Simulation summary

r2SCAN+rVV10 predicts that monoclinic LiRhCl4 [P2/m] has a Vzz(Li) of 0.098 ×10²¹ V/m², a Li quadrupolar asymmetry parameter ηQ of 0.24, an abs(CQ) for Li of 0.095 MHz, a frequency of the uppermost Li NQR line of 0.048 MHz, a Vzz(Rh) of -8.49 ×10²¹ V/m² and a Rh quadrupolar asymmetry parameter ηQ of 0.06.
r²SCAN gives tetragonal CrNi7 [P4/mmm] a partial DOS of Cr 3d states at EF per eV and Cr atom of 1.00 and a partial DOS of Ni 3d states at EF per eV and Ni atom of 1.31.
r2SCAN+rVV10 gives monoclinic In3SnBi4 [C2/m] a partial DOS of In 5s states at EF per eV and In atom of 0.12, a partial DOS of In 5p states at EF per eV and In atom of 0.24, a partial DOS of Sn 5s states at EF per eV and Sn atom of 0.089, a partial DOS of Sn 5p states at EF per eV and Sn atom of 0.34, a partial DOS of Bi 6s states at EF per eV and Bi atom of 0.031 and a partial DOS of Bi 6p states at EF per eV and Bi atom of 0.50.
r²SCAN gives triclinic Rb2H7P3O9 [P-1] a mean Bader atomic volume of rubidium of 27.2 Å^3, a mean Bader atomic volume of hydrogen of 5.6 Å^3, a mean Bader atomic volume of phosphorus of 3.8 Å^3 and a mean Bader atomic volume of oxygen of 19.2 Å^3.
r²SCAN predicts that ScRhPdZn [F-43m] has a spectral reflectance R(λ) at 450 nm of 45 %, a spectral reflectance R(λ) at 550 nm of 52 %, a spectral reflectance R(λ) at 633 nm of 55 % and a spectral reflectance R(λ) at 650 nm of 56 %.
r²SCAN predicts that tetragonal Pa2N2Po [I4/mmm] has a resistivity × MFP, worst axis of 43.6 ×10⁻¹⁶ Ω m² and a transport spin polarization of 100 %.
HSE gives HgScTc2O8 [P-3m1] a largest magnitude of the magnetisation integrated over one Tc-centred atomic sphere of 0.21 Bohr magnetons.
r2SCAN+rVV10 predicts that KBrCl [C2/m] has an elastic constant C11 of 43.6 GPa, an elastic constant C12 of 4.0 GPa, an elastic constant C13 of 4.1 GPa, an elastic constant C22 of 26.3 GPa, an elastic constant C23 of 13.7 GPa and an elastic constant C33 of 23.3 GPa.
r2SCAN+U predicts that NaCuPdF6 [P42nm] has a Vzz(Na) of -1.35 ×10²¹ V/m², a Na quadrupolar asymmetry parameter ηQ of 0.06, an abs(CQ) for Na of 3.39 MHz, a frequency of the uppermost Na NQR line of 1.70 MHz, a Vzz(Cu) of 26.6 ×10²¹ V/m² and a Cu quadrupolar asymmetry parameter ηQ of 0.15.
r²SCAN predicts that CaRh2PdGa4 [R-3m] has an ε″ (interband, 0.5 eV) of 53, an ε″ (interband, 0.75 eV) of 36, an ε″ (interband, 1 eV) of 34, an ε″ (interband, 1.25 eV) of 26, an ε″ (interband, 1.5 eV) of 19 and an ε″ (interband, 2 eV) of 14.
r²SCAN gives La4CuGe3 [Pmm2] an average volume per atom of 26.9 Å³ per atom.
HSE gives triclinic V7O13 [P1] a largest magnitude of the magnetisation integrated over one V-centred atomic sphere of 1.43 Bohr magnetons.
r²SCAN gives Ca2AgPuO6 [C2/m] a density of states effective mass for electrons of 6.1 m0, a conduction band effective density of states Nc at room temperature of 3.7e+20 per cm³, a gap to the next-higher conduction band in the same spin channel of 0.07 eV, an effective mass (holes) of 4.2 m0, a density-of-states mass md* for holes of 7.7 m0 and an effective DOS Nv (T = 300 K) of 5.4e+20 per cm³.
r²SCAN gives triclinic LaCuW2O8 [P-1] an elastic constant C24 of 9.1 GPa, an elastic constant C25 of 1.2 GPa, an elastic constant C26 of 0.3 GPa, an elastic constant C34 of 4.1 GPa, an elastic constant C35 of 2.1 GPa and an elastic constant C36 of 16.3 GPa.
r²SCAN gives tetragonal CrAu6In [P4/mmm] a DOS at EF with SOC of 0.32 per eV per atom.
r²SCAN predicts that orthorhombic CrNiB3 [Cmcm] has a distance between nearest boron atoms of 1.70 Å, a minimum Ni–B interatomic distance of 2.07 Å and a minimum Cr–B interatomic distance of 2.27 Å.